Calculated properties

crystal, space group, case, theory, computed Eg (direct) [eV]
ordered Ga₀.₅Al₀.₅BAs₂, Cm, lattice parameters set to GaAlB₂P₄ values, HSE06, 1.377
ordered BeS₀.₅Se₀.₅, I4̄2d, 10 GPa, DD-r2SCANH, 3.988
CaTe, P6₃/mmc, uniaxial strain ε = +0.5% along [11̄00], LDA, 1.632
LaNbSe4, I41/a, -, GW (G0W0@PBEsol), 1.657
ordered Ti₀.₅Zr₀.₅Se₀.₅Te₁.₅, P3m1, -, HISS, 1.326
In4Al3P6Sb, Cm, +3% shear strain between [001] and [010], GW (G0W0@PBEsol), 1.655
ordered Sn₀.₆₂₅Si₀.₃₇₅, P4̄3m, -, HSE06, 0.407
IrSF, P3m1, -, GW (G0W0@r2SCAN), 3.076